## hydroxylated monoclinic HfO2(-111), with 2.3 terminal OH and 2.3 bridging OH per nm², Hf atom (bonded to 4 F, and to 2 O of the surface) of intact adsorbed HfF4, coverage 0.76 per nm²
r²SCAN ΔSCF on r²SCAN+rVV10 geometries results
remark: its lab check passed, but had no case like this; less sure for a transition metal in a compound
core-level Hf 4f7/2 binding-energy shift (relative to the substrate's own line): 0.99 eV
initial-state part of the Hf 4f7/2 shift (relative to the substrate's own line): 0.08 eV
final-state (screening) part of the Hf 4f7/2 shift (relative to the substrate's own line): 0.91 eV